Computed values

cleavage by aqueous HCl of the Ti–N bond in a TiF$_{3}$-NH$_{2}$ cluster modeling the oxidized surface of titanium nitride, via initial addition of the incoming ligand to the metal, 1 M etchant as a preformed complex, 3 added explicit waters by r²SCAN-D4/SMD//B3LYP-D4 (remark: this method missed its lab check; includes the metal's uptake of water; the metal may hold too few waters) → Gibbs energy of the reactant complex relative to the separated reactants (25 °C) -107.8 kJ/mol, Gibbs energy of the first transition state relative to the separated reactants (Ti-Cl forms and H transfer, 25 °C) -62.4 kJ/mol, Gibbs energy of the intermediate relative to the separated reactants (with the bond whole and a new group other than water on the metal, 25 °C) -112.5 kJ/mol, Gibbs energy of the second transition state relative to the separated reactants (Ti-N breaks, 25 °C) -53.4 kJ/mol, Gibbs energy of the product complex relative to the separated reactants (25 °C) -130.2 kJ/mol
the reaction Si3H8* → SiH3SiH2* + SiH3* on Ni-terminated δ-Ni2Si(100) (axes b < a < c) precovered with 2.9 CH2CHCH2 per nm², 1.05 nm² cell by harmonic transition-state theory on RPBE//rev-vdW-DF2 (remark: the layer rearranges into a higher form than its reference, and a lower one may exist; an adsorbate has partly split; it may split as it lands) → log10 of the forward rate constant in s⁻¹ (200 °C) 5.7, log10 of the forward rate constant in s⁻¹ (300 °C) 7.0, log10 of the forward rate constant in s⁻¹ (400 °C) 7.9
zinc-blende indium phosphide (F-43m), C at an interstitial site (C$_\text{i}$), charge state 0, 2 unpaired spins, defect concentration 1e20 cm⁻³ by HSE06 (partly with r²SCAN force constants) + T-matrix and Boltzmann transport (remark: the same calculation in r2SCAN missed its lab check; leaves out scattering by the defect's spin or reorientation; rough, as an atom is too loosely held to be harmonic) → lattice thermal conductivity at 300 K (free paths limited by boundaries to 20 nm) 3.95 W/(m K), lattice thermal conductivity at 300 K (free paths limited by boundaries to 100 nm) 8.55 W/(m K), lattice thermal conductivity at 300 K (free paths limited by boundaries to 1000 nm) 15.7 W/(m K)
reaction NiCp2* → Ni(Cp)* + (Cp)* on Ni/Si-terminated NiSi(111) precovered with 2.6 N(CH3)2 per nm², supercell area of 1.54 nm² by harmonic transition-state theory on r²SCAN+rVV10//rev-vdW-DF2 (remark: the same calculation in rev-vdW-DF2 missed its lab check on clean surfaces' barriers; only an estimate, as no saddle converged; may be too fast, as any rise to the separated fragments isn't counted) → log10 of the forward rate constant in s⁻¹ (200 °C) 1.0, log10 of the forward rate constant in s⁻¹ (300 °C) 3.1, log10 of the forward rate constant in s⁻¹ (400 °C) 4.5
decomposition of chemisorbed or physisorbed AlH$_{2}$Cl to surface-bound AlH$_{2}$ and Cl on Al/Ru-terminated RuAl(110) by harmonic transition-state theory on r²SCAN+rVV10//rev-vdW-DF2 (remark: the same calculation in rev-vdW-DF2 missed its lab check on barriers; the slab's lower magnetic state isn't used) → log10 of the forward rate constant in s⁻¹ (200 °C) -0.1, log10 of the forward rate constant in s⁻¹ (300 °C) 2.1, log10 of the forward rate constant in s⁻¹ (400 °C) 3.6, log10 of the backward rate constant in s⁻¹ (300 °C, per site at unit coverages) 10.3, log10 of the reaction probability per collision from the gas (300 °C) 0.0
the reactant complex of the gas-phase ligand exchange Nb(CH3)3Cl2 + SiH3N(CH3)2 → Nb(N(CH3)2)(CH3)3Cl + SiH3Cl, singlet by ωB97X-D3(BJ) → entropy at 298 K and 1 bar relative to the separated reactants -211.0 J/(mol K), total Hirshfeld charge on the first reactant's atoms -0.13 e
low-cristobalite SiO$_{2}$(101) (single-silanol coverage: 4.9 nm⁻²), band of the O-H stretch of weakly hydrogen-bonded OH bonded to Si (the lower in wavenumber of 2 such; 3 modes per cell) at the reacting site before the step O-SiMe3* + WF6 → O-WF5* + SiMe3F (earlier: SiMe3(NMe2) binds at O-H and loses NMe2 as HNMe2), 1.6 nm² surface cell by GGA-PBEsol (remark: not checked against measurements; rough, from few k-points) → infrared intensity (per cell, summed over both in-plane directions) 1600 km/mol
amorphous phase of In-Ga-Zn-O with 1:1:2 cation stoichiometry, O atom (bonded to 2 Ga and 1 Zn; 3.14 Å from the defect) at an O vacancy (charge 0; the missing O was bonded to 1 In and 2 Zn; nearest metals Zn at 1.6 Å, Zn at 1.6 Å, In at 2.1 Å, Zn at 2.8 Å and In at 3.0 Å) by LAK on r²SCAN geometries (remark: such values missed their lab check; a learned potential made the glass) → quadrupole coupling C_Q of ¹⁷O 5.61 MHz
the reactant complex of the gas-phase protolysis Sn(CH3)3(OH) + H2O → Sn(CH3)2(OH)2 + CH4, singlet by ωB97X-D3(BJ) → entropy at 298 K and 1 bar relative to the separated reactants -127.9 J/(mol K), total Hirshfeld charge on the first reactant's atoms 0.05 e
amorphous In-Ga-O with In:Ga = 2:1, O atom (bonded to 4 In; 2.63 Å from the defect) at an O vacancy (charge 0; the missing O was bonded to 4 In; nearest metals In at 1.6 Å, In at 2.2 Å, In at 2.2 Å, In at 2.6 Å and In at 3.6 Å) by LAK on r²SCAN geometries (remark: such values missed their lab check; a learned potential made the glass) → quadrupole coupling C_Q of ¹⁷O -1.47 MHz
gaseous Mg(SH)2, name: bis(sulfanyl)magnesium by binary-encounter-Bethe (BEB) theory on G0W0 levels//ωB97X-D3(BJ) (remark: not checked against measurements) → total electron-impact ionization cross section at 10 eV 0.0887 Å², total electron-impact ionization cross section at 12 eV 1.24 Å², total electron-impact ionization cross section at 15 eV 3.36 Å², total electron-impact ionization cross section at 20 eV 6.40 Å², total electron-impact ionization cross section at 30 eV 9.88 Å², total electron-impact ionization cross section at 50 eV 11.8 Å²
the reaction CoCp2(g) + 1/3 (CH3)2NNH2(g) → Co(s) + 2 CpH(g) + 2/3 HCN(g) by r²SCAN+rVV10//rev-vdW-DF2 (remark: this method missed its lab check, putting depositions too far uphill) → electronic reaction energy 0.87 eV, reaction free energy with each gas at 1 bar (200 °C) -0.25 eV, reaction free energy with each gas at 1 bar (300 °C) -0.46 eV, reaction free energy with each gas at 1 bar (400 °C) -0.67 eV
wurtzite aluminum nitride (P6$_{3}$mc), Sc–vacancy complex (Sc$_\text{Al}$–V$_\text{Al}$), most stable configuration of each charge state by HSE (remark: not checked against measurements) → relaxation volume (charge -1, Fermi level at the valence band top) 10.1 Å³, relaxation volume (charge -1, Fermi level at the conduction band bottom) 3.2 Å³, slope of the formation energy with tensile biaxial strain in the (001) plane (charge -1, Fermi level at the valence band top) -431 meV/%, slope of the formation energy with tensile strain under uniaxial stress along [100] (charge -1, Fermi level at the valence band top, minimum over orientations) -154 meV/%, slope of the formation energy with tensile strain under uniaxial stress along [100] (charge -1, Fermi level at the valence band top, maximum over orientations) -151 meV/%
pristine (0001) face of the α polymorph of Al$_{2}$O$_{3}$, ordered monolayer of the phosphonic acid C7H9O3P (R-PO(OH)2 → RPO3H* + H*, R = benzyl, H* on a surface anion) by optB88-vdW on rev-vdW-DF2 geometries (remark: not checked against measurements; a small difference, which magnifies errors; at one density or more, protons moved, so the layer isn't quite the equation's product; at one density or more, the molecules pull a cation off the surface, and may etch it; at one density or more, includes a rearrangement of the surface) → reaction energy per added molecule (on going from 3.41 to 5.11 per nm², negative if favourable) -2.6 eV
InAlP$_{2}$ (P-4m2), Mo at an interstitial site (Mo$_\text{i}$) by r²SCAN (remark: the spin is unsure; a lower state may be missing) → unpaired electrons (charge +3) 3, unpaired electrons (charge +2) 2, unpaired electrons (charge +1) 1, unpaired electrons (charge 0) 0.0, local moment on the Mo atom (charge +3, in its PAW sphere) 2.23 μB, local moment on the Mo atom (charge +2, in its PAW sphere) 1.49 μB
molybdenum phosphide (P-6m2), migration of the Be interstitial by RPBE on r²SCAN geometries (remark: not checked against measurements) → migration barrier (along [001]) 1.86 eV, upper bound on the migration barrier (in all three dimensions) 3.27 eV, solution energy at the highest saddle (against bulk Be) 3.10 eV
amorphous HfO2 with 6.7 OH per nm², surface O atom (bonded to 2 Hf, and to Ta of the adsorbate; 1.2 Å below the adsorbate-free surface's top heavy atom) beside the adsorbed product of the step O-H* + Ta(NMe2)5 → O-Ta(NMe2)4* + HNMe2, coverage 0.84 per nm² by r²SCAN+rVV10 (remark: one small patch, and a learned potential made the glass; the product may have lower forms) → shortest bond length O-Hf 2.07 Å, longest bond length O-Hf 2.19 Å, bond length O-Ta (to the adsorbate) 2.05 Å
4L GaSe (AbbA BccB CaaC AccA stacking), sites labeled bottom to top, uppercase for anions and lowercase for cations by HSE06-D3(BJ) on r²SCAN+rVV10 geometries (remark: not checked against measurements) → electrostatic potential step (vacuum above minus below) -31.5 mV, out-of-plane 2D polarization (positive upward) -0.279 pC/m
AlSb (F-43m), recoiling Al atom, bonded to 4 Sb, 144-atom cell at 0 K, kicked along [-1 -0.72 0.65], 11° from pointing at a bonded neighbour, on a line that passes 0.5 Å from the Sb atom 2.6 Å ahead by r²SCAN molecular dynamics (remark: not checked against measurements; from the kinematics of one head-on collision with a free atom) → minimum H ion energy to give the threshold recoil (for any lasting damage) 130 eV, minimum He ion energy to give the threshold recoil (for any lasting damage) 40.0 eV, minimum B ion energy to give the threshold recoil (for any lasting damage) 22.0 eV, minimum F ion energy to give the threshold recoil (for any lasting damage) 18.6 eV, minimum Ar ion energy to give the threshold recoil (for any lasting damage) 18.7 eV, minimum As ion energy to give the threshold recoil (for any lasting damage) 23.1 eV
additional Cl atom in a-Ti$_{35}$Al$_{15}$N$_{50}$, in one cell, at the most stable site, with nearby atoms Al 2.47, Ti 2.47, Ti 2.57, Al 2.74, N 2.79, N 2.83 Å away, without zero-point energy by PBEsol on rescaled r²SCAN geometries (remark: not checked against measurements; the glass itself settled at a site, which makes this unsure; a cell of the glass isn't fully settled; a most stable site has a host atom moved to another place, and a lower one may have been missed; a learned potential made the glass) → solution energy at the most stable site (per atom, from Cl2 gas) -2.15 eV
stibnite antimony sulfide, substitutional Pb on the Sb site (Pb$_\text{Sb}$), substitutional on Wyckoff letter c (multiplicity 4), sulfur coordination number 6, mean neighbour distance 2.84 Å by HSE → distance from the Pb atom to its nearest neighbour, S (charge +1) 2.81 Å, displacement of the Pb atom from the lattice site (charge +1) 0.59 Å, distance from the Pb atom to its nearest neighbour, S (charge -1) 2.81 Å, displacement of the Pb atom from the lattice site (charge -1) 0.28 Å
Pd at the Σ9 (221)[1-10] symmetric tilt grain boundary in bcc Mo, one solute atom per 0.89 nm² by r²SCAN (remark: not checked against measurements) → free-surface segregation energy from a substitutional site in bulk Mo (negative if bound) (solute at its most stable site on either fracture surface) -1.97 eV
4H-silicon carbide, Cl–Sc complex (Cl$_\text{C}$–Sc$_\text{Si}$), 4H polytype, charge +1, spin 1/2, on the quasi-cubic site of C and the quasi-cubic site of Si, about Cs symmetry, nucleus: Sc with 4 C at 2.06 to 2.36 Å and 1 Cl at 2.49 Å, part of the defect, 4.11 Å from the atom with the most spin by HSE (remark: transition-metal guests' couplings missed their lab check) → principal ⁴⁵Sc hyperfine value (smallest in size) -0.37 MHz, principal ⁴⁵Sc hyperfine value (middle in size) -0.38 MHz, principal ⁴⁵Sc hyperfine value (largest in size) 1.13 MHz, core-polarization part of the isotropic ⁴⁵Sc hyperfine coupling -0.28 MHz
Zr_W substitutional defect in amorphous W$_{4}$N, arithmetic mean over sites by r²SCAN (remark: not checked against measurements; a learned potential made the glass; only 1 site gave a value; sites were chosen for an easy hop of the host's atom) → binding energy to a neighbouring W vacancy (positive if they attract) 0.71 eV, barrier to hop into a neighbouring W vacancy 0.13 eV, activation energy of the vacancy hop relative to W's own (barrier difference less binding) -2.08 eV
Ti diffusion along the coincidence interface of Rh(111) with Ti-terminated TiN(111), 16:13 heterointerface supercell, azimuthal angle 13.9°, misfit strain of -0.4% and -0.4% accommodated in TiN by r²SCAN (remark: this method missed its lab check; an idealized interface) → energy of the substitutional Ti above the most stable state of Ti there 0.00 eV
an O vacancy near the interface of SiO2 on Si(001) (model 2), 1.4 Å into the amorphous SiO2 from interface 1 by HISS (remark: one site in one model; shallow levels aren't counted) → stable charge across the gap of Si 0.00 e
amorphous phase of In-Ga-Zn-O with 10:1:1 cation stoichiometry, Zn atom (neighbours O at 1.92, 2.04 and 2.07 Å; H at 1.65 Å; nearest metal Zn at 3.22 Å; 1.65 Å from the defect) at an O vacancy holding one H (charge -1; as H on metal; the missing O was bonded to 3 In and 1 Zn; nearest metals In at 2.1 Å, In at 2.1 Å, Zn at 2.2 Å, In at 2.6 Å and Zn at 3.7 Å) by HSE06 on r²SCAN geometries (remark: such values missed their lab check; a learned potential made the glass; it may ionize in a larger cell; metals trap two of the electrons, and in HSE06 such forms are almost never as stable as charge +1) → quadrupole coupling C_Q of ⁶⁷Zn 28.8 MHz, field-gradient asymmetry η 0.66
O vacancy defect near the polar-face SiO$_{2}$/4H-SiC interface, model no. 3, 1.1 Å into the amorphous SiO2 from interface 1, the Si face, (0001), of 4H-SiC against SiO2, at a site bonded to 2 Si, Fermi level at the VBM of 4H-SiC, against O2 molecules by r²SCAN (remark: one site in one model; not checked against measurements) → formation energy (charge +2) 5.74 eV, formation energy (charge +1) 6.00 eV, formation energy (charge 0) 6.19 eV, formation energy (charge -1) 9.24 eV
bare Pd(111) surface, ordered monolayer of the amine C8H19N (R-NH2 → RNH2*, R = octyl), 4.36 molecules per square nanometre, with 2 in the computational cell by rev-vdW-DF2 (remark: this kind of calculation missed its lab check; r2SCAN+rVV10's magnetism here may be an artefact; such changes were mostly too negative) → change in work function on coating -2.94 eV
reaction IrF2* + H* → IrF* + HF* on Si-terminated IrSi(011) (axes b < a < c) precovered with 10.2 F per nm², supercell area of 1.57 nm² by rev-vdW-DF2 (remark: this method missed its lab check on clean surfaces' barriers; the surface itself rearranges; the layer rearranges into a lower form than its reference; an adsorbed state may be short-lived; the layer has a lower arrangement that the search missed; the search may have missed a lower arrangement of the layer; may include a further rebuilding of the surface; the top lies below the separated reactants or products) → activation barrier from the separately adsorbed reactants 0.63 eV
aqueous cleavage of the Si-O bond of Si(C(CH3)3)(CH3)2-OSiH3 (a cluster model of a silylated oxide or low-k film) by HF2⁻, 3 more waters included explicitly, 1 mol dm⁻³ etchant, proceeds directly with no adduct by ωB97M-V/SMD//B3LYP-D4 (remark: this method missed its lab check) → Gibbs energy of the reactant complex relative to the separated reactants (25 °C) 27.2 kJ/mol, Gibbs energy of the transition state relative to the separated reactants (Si-F forms, Si-O breaks and H transfer, 25 °C) 97.1 kJ/mol, Gibbs energy of the product complex relative to the separated reactants (25 °C) 26.2 kJ/mol
amorphous In-Ga oxide (In:Ga = 1:1), O atom (bonded to 2 In and 1 Ga at 1.83 to 2.15 Å), defect-free, quenched sample 8 by HSE06 on r²SCAN geometries (remark: such values missed their lab check; a learned potential made the glass) → quadrupole coupling C_Q of ¹⁷O 4.29 MHz